1. triclinic ZnIn2TeSe3 [P1, triclinic], fluorine at the tellurium position (F(Te)), at the chemical potential limit most favorable to the defect: r2SCAN+rVV10 with HSE06 band edges formation energy with the Fermi level at midgap 1.22 eV
2. Hf2N2Se [P63/mmc], N vacancy, in the growth that favours it most: r2SCAN with HSE06 band edges (remark: further charges may be stable) formation energy with the Fermi level at midgap 0.11 eV
3. monoclinic C10H14N8O4S2 [P21/c, monoclinic], nitrogen-site vacancy (V(N)), 4e site (0.04, 0.16, 0.6), in equilibrium with the decomposition products of the host: r2SCAN+rVV10 with HSE06 band edges (remark: further charges may be stable) formation energy with the Fermi level at midgap 2.75 eV
4. orthorhombic RbKS [Pnma, orthorhombic], chlorine at the sulfur position (Cl(S)), at the chemical potential limit most favorable to the defect: r2SCAN+rVV10 with HSE06 band edges formation energy with the Fermi level at midgap -0.33 eV